substitutional Ga on the Ta site in amorphous Ni50Ta50, mean over sites; PBEsol on r2SCAN geometries (remark: the same calculation in r2SCAN missed its lab check; a learned potential made the glass; only 2 sites gave a value; sites were chosen for an easy hop of the host's atom); vacancy-assisted diffusion activation energy measured from the Ta self-diffusion value (difference of migration barriers, less the binding to the vacancy): 0.13 eV
substitutional B on the Ta site in amorphous Ni50Ta50, mean over sites; DFT (r2SCAN) (remark: this method missed its lab check; a learned potential made the glass; some hops differ from the host atom's; only 1 site gave a value; sites were chosen for an easy hop of the host's atom); vacancy-assisted diffusion activation energy measured from the Ta self-diffusion value (difference of migration barriers, less the binding to the vacancy): 0.95 eV